formula & space group & functional & remark & energy of mixing from C and Si in the Fd-3m structure [meV/atom] \\
\hline
SiC3 & P-4m2 & PET-OMat-S (machine-learned potential) & doubtful: the cell and its end members may not have kept one structure & 418.1 \\